[r2SCAN, with independent particles] ScCoB4 in Pbam: k_film(365 nm) = 2.23, index of refraction of the film at 365 nm = 3.00
[r2SCAN, with independent particles] Sc7Sn3N2 in I4/mmm: k_film(365 nm) = 2.13, index of refraction of the film at 365 nm = 2.72
[r2SCAN with the gap of HSE06, with independent particles] RbCr3S5 in C2/m: k_film(365 nm) = 1.15, index of refraction of the film at 365 nm = 3.25
[r2SCAN, with independent particles] Sc4Mg3Fe in Im-3m: k_film(365 nm) = 2.25, index of refraction of the film at 365 nm = 1.48
[r2SCAN, with independent particles] HfTa3C2 in P-3m1: k_film(365 nm) = 2.36, index of refraction of the film at 365 nm = 3.01
[r2SCAN, with independent particles] Nb6Co16Si7 in Fm-3m: k_film(365 nm) = 2.96, index of refraction of the film at 365 nm = 2.44
[r2SCAN, with independent particles] V2Cu in Immm: k_film(365 nm) = 3.27, index of refraction of the film at 365 nm = 2.57
[r2SCAN+rVV10, with independent particles] Pd7Au5 in C2/m: k_film(365 nm) = 2.59, index of refraction of the film at 365 nm = 1.74
[r2SCAN, with independent particles] MnCo5Al4 in R-3m: k_film(365 nm) = 2.39, index of refraction of the film at 365 nm = 2.64
[r2SCAN, with independent particles] Ba2O in P4/nmm: k_film(365 nm) = 0.49, index of refraction of the film at 365 nm = 0.95
[r2SCAN+rVV10, with independent particles] LiSrSb2 in P4/nmm: k_film(365 nm) = 1.49, index of refraction of the film at 365 nm = 2.47
[r2SCAN+U with the gap of HSE06, with independent particles] CuV2O6 in P-1: k_film(365 nm) = 0.02, index of refraction of the film at 365 nm = 2.45